Calculations on the point defect V_Cd⁰ in CdAg3 (P6_3/mmc, hexagonal) (24-atom simulation cell, Ag-rich chemical potentials) with LDA (remark: doubtful: it includes the strain energy of another functional's geometry) yield a formation energy of 1.4 eV. With AM05, we obtain for the point defect Cu_i⁰ in ordered Mg0.5Zn0.5O (P3m1, trigonal) (36-atom supercell, referenced to the pure elements) (remark: doubtful: it includes the strain energy of another functional's geometry) a formation energy of 4.3 eV. With PBEsol, we obtain for a neutral Ag vacancy (next to 6 Ag, 4 Au and 2 Pd) in PdAuAg2 (Pmm2) (32-atom cell, from the pure elements) a formation energy of 0.9 eV. With PBEsol, we obtain for a neutral W vacancy (next to 1 Mo, 1 Ta and 6 W) in TaW5Mo2 (Pm) (32-atom cell, from the pure elements) a formation energy of 4.0 eV. Calculations on the point defect V_Ir⁰ (site 2 of 2) in NiPtIr2Si4 (Pm, monoclinic) (32-atom supercell, referenced to the pure elements) with PBE yield a formation energy of 2.3 eV. Calculations on a neutral C vacancy (site 4 of 5) in MoSi4C5 (R3m) (40-atom cell, from the pure elements) with PBEsol yield a formation energy of 3.4 eV. With PBE, we obtain for a neutral Zn-on-Pd antisite (site 2 of 2) in Pd6ZnHg (P-6m2) (24-atom cell, from the pure elements) (remark: doubtful: it includes the strain energy of another functional's geometry) a formation energy of -1.0 eV. Calculations on the point defect V_P⁰ (site 4 of 6) in beta-RuP4 (30-atom simulation cell, P-rich chemical potentials) with PW91 (remark: doubtful: it includes the strain energy of another functional's geometry) yield a formation energy of 3.1 eV. Calculations on the point defect V_Hf⁰ in ordered Hf0.5Zr0.5Se1.5Te0.5 (P3m1, trigonal) (24-atom supercell, referenced to the pure elements) with SevenNet-0 (machine-learned potential) (remark: doubtful: it includes the strain energy of another functional's geometry) yield a formation energy of 3.5 eV. With PET-OMat-S (machine-learned potential), we obtain for the point defect V_Ir⁰ in rutile-type IrO2 (24-atom simulation cell, Ir-rich chemical potentials) a formation energy of 2.6 eV. Calculations on the point defect V_P⁰ (site 4 of 4) in Al6P4AsSb (Cm, monoclinic) (36-atom supercell, referenced to the pure elements) with PBE (remark: doubtful: it includes the strain energy of another functional's geometry) yield a formation energy of 4.2 eV. Calculations on the point defect V_Al⁰ (next to 3 As and 1 Sb) in ordered AlSb0.25P0.25As0.5 (Pm, monoclinic) (32-atom supercell, referenced to the pure elements) with PBE+D3(BJ) (remark: doubtful: it includes the strain energy of another functional's geometry) yield a formation energy of 2.8 eV. With r2SCAN, we obtain for the point defect V_In⁰ (site 2 of 5) in In5NP2As2 (Cm, monoclinic) (30-atom supercell, referenced to the pure elements) a formation energy of 2.9 eV. With RPBE, we obtain for a neutral V vacancy in Ti2VPt (Fm-3m) (32-atom cell, from the pure elements) (remark: doubtful: it includes the strain energy of another functional's geometry) a formation energy of 0.1 eV. With PBE+D3, we obtain for the point defect In_Ga⁰ (site 2 of 2) in Al3Ga2InP6 (Cm, monoclinic) (36-atom supercell, referenced to the pure elements) (remark: doubtful: it includes the strain energy of another functional's geometry) a formation energy of 0.7 eV. Calculations on a neutral As-on-S antisite in Hf3As2S3 (P-62m) (24-atom cell, from the pure elements) with MACE-MPA-0 (machine-learned potential) yield a formation energy of 1.8 eV. Calculations on the point defect Ti_Zr⁰ in Ti2ZrH3 (Ama2, orthorhombic) (24-atom supercell, referenced to the pure elements) with PBE yield a formation energy of 0.1 eV. Calculations on the point defect V_Nb⁰ in NbYSi4 (Amm2, orthorhombic) (30-atom supercell, referenced to the pure elements) with PET-MAD-S 1.6 (machine-learned potential) yield a formation energy of 2.8 eV. Calculations on the point defect V_Al⁰ in AlSc2N3 (P-3m1, trigonal) (48-atom supercell, referenced to the pure elements) with PBE yield a formation energy of 7.7 eV. With PBE, we obtain for the point defect Ge_Mn⁰ in Fe2MnGe (R-3m, rhombohedral) (32-atom supercell, referenced to the pure elements) (remark: doubtful) a formation energy of 0.4 eV. Calculations on the point defect W_i⁰ in Al2WHf3C2 (P3m1, trigonal) (32-atom supercell, referenced to the pure elements) with LDA (remark: doubtful: it includes the strain energy of another functional's geometry) yield a formation energy of 1.7 eV. Calculations on the point defect V_As⁰ (site 2 of 3) in Mg3As2 (P4_2/nmc, tetragonal) (40-atom simulation cell, Mg-rich chemical potentials) with AM05 (remark: doubtful: it includes the strain energy of another functional's geometry) yield a formation energy of 1.7 eV. Calculations on the point defect V_P⁰ in GaAlNP (R3m, rhombohedral) (28-atom supercell, referenced to the pure elements) with AM05 (remark: doubtful: it includes the strain energy of another functional's geometry) yield a formation energy of 1.3 eV. With LAK, we obtain for the point defect Cu_i⁰ in SnF2 (P2_12_12_1, orthorhombic) (24-atom simulation cell, Sn-rich chemical potentials) (remark: doubtful: it includes the strain energy of another functional's geometry) a formation energy of 3.0 eV.